DFT results

DFT (r2SCAN) predicts that Zn5Ag2Pd (space group I4/mmm) has a number of 4d electrons per palladium atom in filled states of 9.6, a mean energy of the filled palladium 4d states measured from the Fermi level of -3.57 eV, a number of 4d electrons per silver atom in filled states of 9.9, a mean energy of the filled silver 4d states measured from the Fermi level of -5.44 eV, a number of 3d electrons per zinc atom in filled states of 10 and a mean energy of the filled zinc 3d states measured from the Fermi level of -7.83 eV.
DFT (r2SCAN) predicts that SnBaLiNa (space group F-43m) has a number of 5p electrons per barium atom in filled states of 6.0, a mean energy of the filled barium 5p states measured from the Fermi level of -14.36 eV, a number of 5s electrons per tin atom in filled states of 1.7, a mean energy of the filled tin 5s states measured from the Fermi level of -6.69 eV, a number of 5p electrons per tin atom in filled states of 4.3 and a mean energy of the filled tin 5p states measured from the Fermi level of -1.33 eV.